First-principles data

Q: What does r2SCAN meta-GGA give for LiLaSnP2 [Pnma]?
A: The formation energy is -0.94 eV per atom.

Q: What does r²SCAN+U+rVV10 give for MnCO3·H2O [P2_1/c, #14]?
A: The density is 3.08 g/cm³ and the energy above competing phases is 17 meV/atom.

Task: estimate the r2SCAN meta-GGA result for BaPt5Ge3 [Cmcm, #63].
Answer: density 13.01 g/cm³, energy above competing phases -49 meV/atom, cohesive energy 5.36 eV/atom and states at Fermi level 0.38 per eV per atom

Q: What does r2SCAN meta-GGA give for Co3Ga2Ge [Cmmm]?
A: The largest atomic moment is 1.37 μB, the magnetisation is 0.00 T, the size of the spin polarisation at Fermi level is 0.0 % and the lead of parallel spins over the best other order is -22 meV per magnetic atom.